{"formula": "α-cristobalite SiO2(101) terminated by 4.9 non-geminal single silanol groups per nm²", "case": "reaction O-SiMe2(NMe2)* + O3 → O-SiMe(NMe2)(CH2-OOOH)* (oxidant's insertion; following O-H* + SiMe2(NMe2)2 → O-SiMe2(NMe2)* + HNMe2; the grafted Si is bonded to one O of the surface), periodic surface cell, 1.63 nm²", "xc": "rev-vdW-DF2//r2SCAN+rVV10", "remark": "not checked against measurements; one determinant describes ozone poorly", "activation energy of the reverse step, largest rise from a minimum to a saddle [eV]": 2.09}
{"formula": "InF3(01-12)", "case": "ligand transfer F* + SiCl4 → Cl* + SiFCl3, which hands Cl to a top In atom (originally bonded to 6 F; already with 1 Cl in place of as many F), 1.17 nm² cell", "xc": "r2SCAN+rVV10", "remark": "this method missed its lab check on barriers; a lower path may exist; other bonds change too", "reverse barrier from the adsorbed products [eV]": 1.09}
{"formula": "O DB back-bonded to one Si near SiO2/Si(001), structure model 3", "case": "5.3 Å into the amorphous SiO2 from interface 1, total charge 0, reaction: O-H + H′2 → O-H′ + HH′", "xc": "HISS", "remark": "one path at one site in one model; the products have a lower arrangement; the same calculation in HSE06 missed its lab check", "reverse activation energy [eV]": 3.10, "ΔE = E_final − E_initial [eV]": -0.08}
{"formula": "dangling bond on a silicon atom with two Si and one O nearest neighbors, in the vicinity of the Al2O3/Si(001) interface", "case": "0.6 Å into the Si from interface 1, the upper (001) face of Si against Al2O3, total charge 0, reaction: among the atoms of Si-H + HCl, a step that breaks Si-H and O-H and forms Si-Cl, Al-O and H-H", "xc": "HSE06", "remark": "one path at one site in one model; a more direct path may be much lower; the products have a lower arrangement; not checked against measurements", "reverse activation energy [eV]": 0.63}
{"formula": "Ru(10-10) with 1.1 F per nm² on its terrace", "case": "etch step *RuO2F + *F → RuO2F2(g) (the Ru is an adatom, and takes F from the terrace), 0.92 nm² cell", "xc": "RPBE//r2SCAN+rVV10", "remark": "not checked against measurements; a higher saddle may lie on the way; its electronic state is in doubt; r2SCAN+rVV10's magnetism here may be an artefact", "reverse barrier from the adsorbed products [eV]": 0.15}
{"formula": "amorphous Ta2O5 surface with a coverage of 4.7 OH/nm²", "case": "etch step *Ta + *OH + HCl(g) + H2O(g) → *Ta-Cl + H2O(g) + H2O(g) (HCl turning OH into H2O, with H2O as the proton's relay), initial Ta coordination: O at 1.90, O at 1.90, O at 1.90, O at 2.04, O at 2.09, O at 2.10 Å, lateral cell area 1.27 nm²", "xc": "RPBE//r2SCAN+rVV10", "remark": "not checked against measurements; a higher saddle may lie on the way; one patch of a glass that a learned potential made; the saddle covers only a later part of the step; the saddle covers only part of the step; the surface is metastable, as it has a lower form", "reverse barrier from the adsorbed products [eV]": -0.09}
{"formula": "Si(111):F with one F per top Si", "case": "etch step (*Si)3Si• + CHF3(g) → (*Si)3SiF + CHF2(g) (the dangling bond taking F from CHF3), 1.15 nm^2 surface supercell", "xc": "RPBE//r2SCAN+rVV10", "remark": "r2SCAN+rVV10 missed its lab check on barriers; semilocal DFT tends to lower or remove radicals' barriers", "reverse barrier from the adsorbed products [eV]": 1.06}
{"formula": "adsorbate-free AlAs(001)-c(4×4)β", "case": "reaction PH2C(CH3)3(g) → PHC(CH3)3* + H* (dissociative adsorption) at the two atoms of one dimer (bare As and bare As), central dimer of the block, 1.28 nm² supercell", "xc": "r2SCAN+rVV10", "remark": "this method missed its lab check on barriers; other bonds change too", "reverse activation energy [eV]": 0.51}
{"formula": "an O vacancy near the interface of SiO2 on the polar faces of 4H-SiC (model 4)", "case": "3.3 Å into the amorphous SiO2 from interface 1, the Si face, (0001), of 4H-SiC against SiO2, total charge 0, reaction: Si-Si + a free H atom → Si• + H-Si, or a bridge of H", "xc": "HISS", "remark": "one path at one site in one model; may include a change elsewhere in the stack; not checked against measurements", "reverse activation energy [eV]": 2.52}
{"formula": "β-Si3N4(0001) with NH2 and NH coverages of 6.0 and 6.0 nm⁻²", "case": "etch step (*N)2(*NH)Sn(NH2) + HCl(g) → (*N)2(*NH)SnCl + NH3(g) (HCl replacing NH2; Sn in place of the reacting Si atom), supercell cross-section 1.50 nm²", "xc": "r2SCAN+rVV10", "remark": "this method missed its lab check on barriers; a higher saddle may lie on the way; the saddle covers only a later part of the step; the saddle covers only part of the step", "reverse barrier from the adsorbed products [eV]": 0.18}
{"formula": "hexagonal La2O3, clean (0001) surface", "case": "etch step COF2(g) → COF (on 1 La and 1 O) + F (on 3 La), with the surface's La-O formed (COF2 breaking its C-F bond), supercell cross-section 1.20 nm²", "xc": "rev-vdW-DF2//r2SCAN+rVV10", "remark": "not checked against measurements; the path starts from an adduct; the saddle covers only a later part of the step; the saddle covers only part of the step", "reverse activation energy [eV]": 0.64}
{"formula": "clean InAs(110) surface", "case": "etch step *In + *AsH2 + HBr(g) → *In-Br + AsH3(g) (HBr turning AsH2 into AsH3; once the site has reacted with 2 HBr), supercell cross-section 1.57 nm²", "xc": "rev-vdW-DF2//r2SCAN+rVV10", "remark": "not checked against measurements; a higher saddle may lie on the way; a lower path may exist; the saddle covers only a later part of the step; the saddle covers only part of the step", "reverse barrier from the adsorbed products [eV]": 0.47}
{"formula": "intact Al–O bond close to the Al2O3/In0.5Ga0.5As(001) interface with As termination", "case": "1.0 Å into the amorphous Al2O3 from interface 1, the upper As-terminated (001) face of In0.5Ga0.5As against Al2O3, total charge 0, reaction: Al-O + NH3 → Al-NH2 + H-O", "xc": "RPBE", "remark": "one path at one site in one model; the bonds that change differ from those named; an end point may not be fully relaxed; the products have a lower arrangement; not checked against measurements", "reverse activation energy [eV]": 0.48, "ΔE = E_final − E_initial [eV]": 2.32}
{"formula": "H-covered 4H-SiC(0001) with one adatom bound to each topmost Si", "case": "etch step (*C)SiH3 + H(g) → *C• + SiH4(g) (H• breaking the last Si-C back bond, from the Si side; once the site has reacted with 2 H2), supercell cross-section 0.98 nm²", "xc": "HSE06-D3(BJ)//r2SCAN+rVV10 with a ωB97M-V cluster correction", "remark": "r2SCAN+rVV10 missed its lab check on barriers; a lower path may exist; may include the relief of strain in an etched pit; on the hexagonally stacked one of this polytype's two terraces; semilocal DFT tends to lower or remove radicals' barriers", "reverse barrier from the adsorbed products [eV]": 2.45}
{"formula": "hydroxylated bixbyite In2O3(111), with 3.4 bridging OH per nm²", "case": "etch step *In + *OH + HF(g) + HF(g) → *In-F + HF(g) + H2O(g) (HF turning OH into H2O, with a second HF as the proton's relay), 1.78 nm² cell", "xc": "RPBE//r2SCAN+rVV10", "remark": "not checked against measurements; a barrierless path may exist; a higher saddle may lie on the way; the saddle covers only a later part of the step; the saddle covers only part of the step; the saddle may be that of another motion", "reverse barrier from the adsorbed products [eV]": 0.03}
{"formula": "an O vacancy near the interface of SiO2 on Si0.5Ge0.5(001) strained to Si", "case": "5.7 Å into the amorphous SiO2 from interface 1, total charge 0, reaction: Si-Si + HF → Si-F + H-Si", "xc": "HISS", "remark": "one path at one site in one model; not checked against measurements", "reverse activation energy [eV]": 4.36}
{"formula": "Mo(110) with an ordered (2×1) O adlayer in triply coordinated sites at θ = 1/2", "case": "reaction TiCl4 → TiCl3* + Cl* (dissociative adsorption), periodic surface cell, 1.12 nm²", "xc": "RPBE//r2SCAN+rVV10", "remark": "r2SCAN+rVV10 missed its lab check on barriers; a higher saddle may lie on the way; the saddle covers only a later part of the step; the saddle covers only part of the step", "reverse activation energy [eV]": 0.18}
{"formula": "pristine rutile SnO2(110)", "case": "ligand transfer O* + COF2 → O-COF* + F*, which hands F to a top Sn atom (originally bonded to 5 O), 1.29 nm^2 surface supercell", "xc": "r2SCAN+rVV10", "remark": "not checked against measurements; a barrierless path may exist; a higher saddle may lie on the way; sensitive to the slab's thickness; the saddle covers only a later part of the step; the saddle covers only part of the step", "reverse activation energy [eV]": 1.70}
{"formula": "hydroxylated monoclinic ZrO2(-111), with 4.5 bridging OH per nm²", "case": "reaction (O)2Zr(NMe2)2* + H2O → (O)2Zr(NMe2)(OH)* + HNMe2 (co-reactant's ligand exchange; following O-H* + Zr(NMe2)4 → O-Zr(NMe2)3* + HNMe2 and then O-H* + O-Zr(NMe2)3* → (O)2Zr(NMe2)2* + HNMe2; the grafted Zr is bonded to four O of the surface), 1.33 nm² cell", "xc": "r2SCAN+rVV10", "remark": "this method missed its lab check on barriers; a higher saddle may lie on the way; the saddle covers only a later part of the step; the saddle covers only part of the step", "activation energy of the reverse reaction starting from an intermediate [eV]": 0.26}
{"formula": "an O vacancy near the interface of amorphous Al2O3 on SnO(001)", "case": "2.7 Å into the amorphous Al2O3 from interface 1, total charge 0, reaction: the O vacancy + H2 → 2 H on its cations", "xc": "HISS", "remark": "one path at one site in one model; the products have a lower arrangement; not checked against measurements", "reverse activation energy [eV]": 1.75, "ΔE = E_final − E_initial [eV]": -1.24}
{"formula": "near-interface trivalent silicon (two N back bonds, one O back bond), Si2N2O on Si(001)", "case": "3.4 Å into the amorphous Si2N2O from interface 2, total charge 0, reaction: Si• + HF → Si-F + H", "xc": "r2SCAN+rVV10", "remark": "one path at one site in one model; the released atom ends up bonded, not free; an end point may not be fully relaxed; more than one step, with one saddle converged; not checked against measurements", "reverse activation energy [eV]": 2.08}
{"formula": "Ti(0001) with 3.4 I per nm² on its terrace", "case": "etch step *TiI + *I → TiI2(g) (the Ti is an adatom, and takes I from the terrace), 1.19 nm² cell", "xc": "rev-vdW-DF2//r2SCAN+rVV10", "remark": "not checked against measurements; its electronic state is in doubt; r2SCAN+rVV10's magnetism here may be an artefact; the product is barely a minimum; the saddle may be that of another motion", "reverse barrier from the adsorbed products [eV]": 0.04}
{"formula": "N3≡Ga• dangling bond near the SiO2/Al0.25Ga0.75N polar-face interfaces", "case": "0.6 Å into the Al0.25Ga0.75N from interface 1, the metal face, (0001), of Al0.25Ga0.75N against SiO2, total charge 0, reaction: among the atoms of Ga• + HF, a step that breaks F-H and forms Al-F and O-H", "xc": "LC-ωPBE", "remark": "one path at one site in one model; a more direct path may be much lower; an end point may not be fully relaxed; more than one step, with one saddle converged; the path dips below its end; no saddle lies above both ends; not checked against measurements", "reverse activation energy [eV]": 1.15}